DFT results

DFT (PBEsol) gives the (110) face of Fe$_{2}$PtPdNi$_{2}$ intermetallic (space group P4/mmm) (3.7 Å film) an electronic DOS in a window of about ±0.2 eV centered on the Fermi energy of 1.142 states/eV per atom and a largest single-site spin moment (m$_{max}$) of 3.030 Bohr magnetons. DFT (PBEsol) gives the (11$\bar{2}$0) face of BaSr$_{2}$Ca$_{4}$ intermetallic (space group P3m1) (6.0 Å film) an electronic DOS in a window of about ±0.2 eV centered on the Fermi energy of 1.593 states/eV per atom.